| Formula | Space group | Case | Theory | Remark | Electron affinity χ [eV] | experimental value |
|---|---|---|---|---|---|---|
| Cd2SeTe | P3m1 | (11-20) surface, 6.8 Å film | HSEsol | - | 3.80 | - |
| Al₂As₅Ga₃(010) surface | #8 | 4.0 Å thick layer | HSE06@PBE | - | 3.42 | - |
| OsSbSe | P21/c | (100) surface, 11.7 Å film | HSE06 | - | 4.61 | - |
| ClH₄Rb₅(001) surface | #139 | 9.3 Å thick layer | PBE+D3(BJ) | - | 0.86 | - |
| AlGaO₆Te(100) surface | #113 | 9.1 Å thick layer | PBE | - | 6.61 | - |
| Al₂Cl₃Ga₂P₃ | - | (100) slab, ca. 10 Å thick, in the ordered crystal's own setting, outermost P sites occupied by As | HSE06@PBE | - | 3.73 | - |
| orthorhombic tritantalum pentanitride(001) surface | - | 5.2 Å thick layer | PBE0@PBE | - | 3.71 | - |
| rutile GeO2 | P42/mnm | (101) surface, 4.8 Å film | PBE | - | 4.42 | - |
| Sn2GeSiO8 | Cmm2 | (010) surface, 9.6 Å film | PBEsol | - | 6.41 | - |
| β-trisilicon tetranitride(0001) surface | - | 4.4 Å thick layer | WC | - | 4.66 | Si3N4 (amorphous): electron affinity 2.1 eV |
| As₂Ga₂InP(100) surface | #119 | 4.0 Å thick layer | PBE | - | 3.77 | - |
| Sb2Te3 | R-3m | sheet, 2 layers | HSE06 | - | 4.22 | - |
| Cu2ClI | Pmc21 | (010) surface, 14.0 Å film | PBE+D3(BJ) | - | 3.61 | - |
| sinoite (disilicon dinitride oxide) | - | (110) facet, 9.4 Å thick layer | PBE+D4 | - | 3.04 | - |
| Cd2ZnTe3 | P3m1 | (11-20) surface, 4.6 Å film | HSE06@PBE | - | 3.18 | - |
| GaInSSe | #160 | 2D sheet, number of layers: 1 | PBE+D3(BJ) | doubtful | 4.00 | - |
| NiO8ICl | R3 | sheet, 2 layers | LDA | doubtful | 7.11 | - |
| low cristobalite (silicon(IV) oxide) | - | (001) facet, 7.1 Å thick layer | HSE06 | - | 4.07 | SiO2 (amorphous): electron affinity 0.9 eV (300 K, approximate) |
| In2TeS | Pmn21 | (110) surface, 7.8 Å film | PBE0@PBE | - | 4.18 | - |
| tetragonal platinous sulfide(101) surface | - | 15.1 Å thick layer | r2SCAN | - | 4.97 | - |
| CdHgSeTe | P3m1 | (11-20) surface, 8.9 Å film | HSEsol | - | 4.30 | - |
| GaInSe₂ | #186 | 2D sheet, 3 layers thick | PBE+D3(BJ) | doubtful | 4.36 | - |
| AlBN₂ | - | (11-20) slab, ca. 7 Å thick, in the ordered crystal's own setting, outermost Al sites occupied by Sc | optB88-vdW | - | 1.68 | - |
| AsSSbTe₂ | #160 | 2D sheet, 2 layers thick | LDA | doubtful | 4.42 | - |